Calculated properties

Task: estimate the r2SCAN meta-GGA result for an N dangling bond (backed by two Si) with O in place of the N near the interface of Si3N4 on Si(001) (0.6 Å into the amorphous Si3N4 from interface 2) (remark: one site in one model; not checked against measurements).
Answer: passivation reaction energy (negative if exothermic) exchanging atoms with O2 molecules and N2 molecules (Fermi level at mid-gap of Si) -3.79 eV

Q: What does r2SCAN meta-GGA give for an N dangling bond (backed by three Ga) with O in place of the N near the interface of Al2O3 on GaN(0001) (1.3 Å into the GaN from interface 2, the N face, (000-1), of GaN against Al2O3) (remark: one site in one model; not checked against measurements)?
A: The passivation reaction energy (negative if exothermic) exchanging atoms with O2 molecules and N2 molecules (Fermi level at mid-gap of GaN) is -4.01 eV.